Calculated properties

compound & symmetry & functional & remark & theoretical bandgap [eV] \\
\hline
CmBr2 & P63/mmc & r2SCAN+rVV10 & - & 0.48 \\
PdSbSm & P6₃/mmc, hexagonal & HSE06 & 4f levels left out & 0.00 \\
C₂H₁₈N₁₈ & P1̄, triclinic & HSE06 & - & 3.37 \\
MnTe₄Ti & C2/m, monoclinic & HSE06 & - & 0.00 \\
HgRuBr2F4 & C2/m & r2SCAN+rVV10 & - & 0.79 \\
In₂Ir₃Zr₂ & R3̄m, rhombohedral & r²SCAN & - & 0.00 \\
NaMgCrCl6 & P-31c & HSE06 & - & 4.09 \\
N₆Th₃W & Cmc2₁, orthorhombic & HSE06 & - & 3.19 \\